According to PBE, As_Ge (next to 4 Si) in ordered Sn0.125Si0.375Ge0.5 (Amm2) (1 of 16 replaced) has a calculated ε(lowest unoccupied) − ε(highest occupied) of 0.000 eV.
According to vdW-DF2, HfSe2 (P-3m1) (with -1.5% equibiaxial strain applied parallel to (0001)) (remark: doubtful: it relaxed to a cell whose proportions differ from the given one's by over 8%) has a calculated ε(lowest unoccupied) − ε(highest occupied) of 0.094 eV.
According to HSE06, C_N in wurtzite InN (25% C doping) has a calculated ε(lowest unoccupied) − ε(highest occupied) of 0.000 eV.
According to TPSS, B_i^× in GaBSb2 (P-4m2) (cell size N_atoms = 32) has a calculated ε(lowest unoccupied) − ε(highest occupied) of 0.000 eV.
According to HSE06, a neutral Se vacancy (site 4 of 7) in GeIn3SbSe7 (P3m1) (36-atom cell) (remark: doubtful: the step to a band edge, which was taken from another method's bands, may not hold here) has a calculated ε(lowest unoccupied) − ε(highest occupied) of 0.000 eV.
At the PBEsol level, Si substituting for Al in Ti3Al (P63/mmc) (1 in 6) shows a calculated ε(lowest unoccupied) − ε(highest occupied) of 0.000 eV.
At the PBEsol level, a neutral In-on-Sb antisite (site 4 of 6) in In5Al3P2Sb6 (Pm) (32-atom cell) shows a calculated ε(lowest unoccupied) − ε(highest occupied) of 0.000 eV.
According to PBEsol+D3, a neutral As vacancy (site 4 of 4) in GaAl4As4Sb (Cm) (30-atom cell) has a calculated ε(lowest unoccupied) − ε(highest occupied) of 0.000 eV.
At the PBE level, Cd_Ca in CaGe2 (P-3m1) (1 of 9 replaced) shows a calculated ε(lowest unoccupied) − ε(highest occupied) of 0.000 eV.
According to RPBE, a neutral As vacancy in Al3PAs2 (I-4m2) (54-atom cell) (remark: doubtful: the moment doesn't fit the electron count, so bands are partly filled on this k-mesh) has a calculated ε(lowest unoccupied) − ε(highest occupied) of 0.000 eV.
According to PBE+D3(BJ), Te substituting for As in zinc-blende InAs (F-43m) (1 in 16) has a calculated ε(lowest unoccupied) − ε(highest occupied) of 0.000 eV.
According to HSE06, Cr_Mn in MgMnO2 (C2/m) (1 of 8 replaced) has a calculated ε(lowest unoccupied) − ε(highest occupied) of 1.654 eV, a M_tot per cell of 1 μB and a maximum spin magnetic moment on a single atom of 4.533 μB.
According to HSEsol, a neutral B-on-As antisite (site 1 of 3) in AlBAs2 (I212121) (32-atom cell) has a calculated ε(lowest unoccupied) − ε(highest occupied) of 0.000 eV.
According to r2SCAN+rVV10, a neutral Cr-on-S antisite (next to 3 Cr) in MoCrS4 (P-6m2) (24-atom cell) has a calculated ε(lowest unoccupied) − ε(highest occupied) of 0.000 eV.
At the PBE+D3(BJ) level, Mo_i^× in WMoSSe3 (Cm) (cell size N_atoms = 24) shows a calculated ε(lowest unoccupied) − ε(highest occupied) of 0.000 eV.
According to GFN1-xTB (tight binding), Al_Si in ordered Ge0.75Si0.25 (P-4m2) (1 of 8 replaced) has a calculated ε(lowest unoccupied) − ε(highest occupied) of 0.000 eV.